Compound; Symmetry; System; Theory; Remark; Formation energy E_f [eV]
NaHF2; Pnnm; neutral H vacancy, 32-atom cell, from the pure elements; HSE06; doubtful: it includes the strain energy of another functional's geometry; 4.0
Mg7Au; Fm-3m; neutral Au-on-Mg antisite (next to 2 Au and 10 Mg), 64-atom cell, Au-rich; HSE06; doubtful: it includes the strain energy of another functional's geometry; -1.3
Ag2SnGeTe4; Fmm2; neutral Sn vacancy, 32-atom cell, from the pure elements; PET-MAD-S 1.6 (machine-learned potential); -; 0.9
orthorhombic Al1 O6 Si2; C222; Al(Si)^{×} center, 36-atom supercell, referenced to the pure elements; BLYP; doubtful: it includes the strain energy of another functional's geometry; 1.7